Calculated properties

1T-VSe2 by r2SCAN+D3(BJ) -> electronic DOS in a window of about ±0.4 eV centered on the Fermi energy 0.589 states/eV per atom, near-EF spin polarization 79.30 %, largest atomic spin magnetic moment 1.371 μ_B
Sc3Zr3MnAs2 (P31m) by HSE06 hybrid DFT -> electronic DOS in a window of about ±0.4 eV centered on the Fermi energy 0.880 states/eV per atom
Nb3Mo3CN5 (P3m1), neutral C-on-N antisite (site 5 of 5), 48-atom cell by r2SCAN meta-GGA -> electronic DOS in a window of about ±0.4 eV centered on the Fermi energy 0.427 states/eV per atom
Mn4Co5Cu3Al4 (P-43m) by r2SCAN meta-GGA -> electronic DOS in a window of about ±0.4 eV centered on the Fermi energy 0.354 states/eV per atom, near-EF spin polarization -4.58 %, largest atomic spin magnetic moment 3.450 μ_B
LuIr3B2 (P6/mmm) by AM05 -> electronic DOS in a window of about ±0.4 eV centered on the Fermi energy 0.331 states/eV per atom
Ni3CuAl2 (P4/mmm), neutral V_Ni center (next to 8 Al and 6 Ni), simulation box of 24 atoms by DFT-LDA (remark: doubtful: the average over energy may be far from the value at the Fermi level itself, and can even change the other way) -> electronic DOS in a window of about ±0.4 eV centered on the Fermi energy 0.462 states/eV per atom
Ge5SiC (Imm2), In substituting for Ge (site 7 of 10), 5% In by optPBE-vdW -> electronic DOS in a window of about ±0.4 eV centered on the Fermi energy 0.148 states/eV per atom
Y8Ge3PS4 (R-3m), neutral S_Ge center, simulation box of 32 atoms by r2SCAN meta-GGA -> electronic DOS in a window of about ±0.4 eV centered on the Fermi energy 0.231 states/eV per atom
Laves phase RbBi2, In_Bi center, on 1 of 16 sublattice sites by r2SCAN+rVV10 (remark: doubtful: the k-mesh, or the interpolation on it, may be too coarse) -> electronic DOS in a window of about ±0.4 eV centered on the Fermi energy 0.309 states/eV per atom
Ni2CuIn2 (P-3m1) by HSE06 hybrid DFT -> electronic DOS in a window of about ±0.4 eV centered on the Fermi energy 0.373 states/eV per atom
TiIrNi2Ge2 (P4mm) by BLYP -> electronic DOS in a window of about ±0.4 eV centered on the Fermi energy 0.946 states/eV per atom
AuCu2I2Br2 (Cmm2) by BLYP -> electronic DOS in a window of about ±0.4 eV centered on the Fermi energy 0.770 states/eV per atom
ScNi2Zn10 (P-1) by AM05 -> electronic DOS in a window of about ±0.4 eV centered on the Fermi energy 0.439 states/eV per atom
CoNiAs (Pnma) by v2-sregTM -> electronic DOS in a window of about ±0.4 eV centered on the Fermi energy 0.606 states/eV per atom
PdNF (P-1), O substituting for F, 1 in 12 by DFT (PBEsol) -> electronic DOS in a window of about ±0.4 eV centered on the Fermi energy 0.308 states/eV per atom
delafossite PtCoO2, Ga_Pt center, on 1 of 7 sublattice sites by OFR2 (remark: doubtful) -> electronic DOS in a window of about ±0.4 eV centered on the Fermi energy 0.239 states/eV per atom